Within hybrid DFT (HSE06), a neutral Ta vacancy (site 2 of 3) in Ta3WC3 [R3m] (28-atom cell) is found to have an electronic density of states near the Fermi level (within about 0.4 eV) of 0.277 states/eV per atom.
Within r2SCAN+SOC, a neutral Sn-on-Ti antisite ($\mathrm{Sn_{Ti}}$) in WTi$_{2}$SnS$_{8}$ [C2/m] (supercell of 36 atoms) is found to have an electronic density of states near the Fermi level (within about 0.4 eV) of 0.319 states/eV per atom.
A Ge dopant on a Nb site ($\mathrm{Ge_{Nb}}$) in L12 NbRu$_{3}$ (with 25% germanium) was studied in DFT (r2SCAN), where its electronic density of states near the Fermi level (within about 0.4 eV) equals 1.052 states/eV per atom.
A Sb dopant on a S site ($\mathrm{Sb_{S}}$) (next to 2 Ta and 1 Zr) in TaZrS$_{4}$ [P2/m] (1 of 16 replaced) was studied in DFT (r2SCAN) (remark: doubtful: the average over energy may be far from the value at the Fermi level itself, and can even change the other way), where its electronic density of states near the Fermi level (within about 0.4 eV) equals 0.321 states/eV per atom.